{"formula": "Rb2In2As2O", "sg": "C2/m", "xc": "DFT (r2SCAN)", "volume [Å³ per atom]": 28}
{"formula": "ZrS3", "sg": "P21/m", "case": "sheet, 1 layer", "xc": "HISS", "electron affinity [eV]": 4.6}
{"formula": "Zr8NO2 (10-10) surface", "sg": "P-3m1", "case": "11.7 Å film", "xc": "hybrid DFT (HSE06)", "density of states within about 0.2 eV of the Fermi level [states/eV per atom]": 0.613}
{"formula": "HfPtNiIn", "sg": "F-43m", "xc": "hybrid DFT (HSE06)", "remark": "doubtful: it includes the strain energy of another functional's geometry", "formation energy [eV per atom]": -0.7}
{"formula": "Rh4PdAl5", "sg": "P4/mmm", "case": "neutral Pd-site vacancy, 40-atom cell, from the pure elements", "xc": "PET-OMat-S (machine-learned potential)", "formation energy [eV]": 1.7}
{"formula": "Mg2ZnIn8", "sg": "P4/mmm", "case": "neutral antisite Zn on the Mg sublattice, 33-atom cell, from the pure elements", "xc": "SevenNet-0 (machine-learned potential)", "formation energy [eV]": 0.5}
{"formula": "Sr2Rh2GeSi", "sg": "P4mm", "case": "substitutional K impurity at the Sr site (next to 4 Rh and 4 Si), 1 in 8", "xc": "HISS", "density of states within about 0.4 eV of the Fermi level [states/eV per atom]": 0.416}
{"formula": "Sr2Pd (100) surface", "sg": "I4/mcm", "case": "7.4 Å film", "xc": "hybrid DFT (HSE06)", "density of states within about 0.2 eV of the Fermi level [states/eV per atom]": 0.393}